Formula  Space group  Case  Method  Result
4H-silicon carbide  P6_3mc, no. 186  Mg on the Si site, -2 charged defect on a quasi-cubic Si site of the 4H lattice  HSE06  distance from Mg to C (the 3 nearest C) 2.06 Å; stretching force constant between Mg and C (the 3 nearest C) 7.9 eV/Å²; distance from Mg to C (the 4th nearest C) 2.08 Å; stretching force constant between Mg and C (the 4th nearest C) 7.0 eV/Å²
cubic diamond (carbon)  -  interstitial Mg, neutral charge state  r2SCAN  distance from Mg to C (the 4th to 5th nearest C) 1.83 Å; stretching force constant between Mg and C (the 4th to 5th nearest C) 21.1 eV/Å²; distance from Mg to C (the 6th to 7th nearest C) 1.92 Å; stretching force constant between Mg and C (the 6th to 7th nearest C) 14.4 eV/Å²; distance from Mg to C (the 8th to 9th nearest C) 1.96 Å; stretching force constant between Mg and C (the 8th to 9th nearest C) 12.4 eV/Å²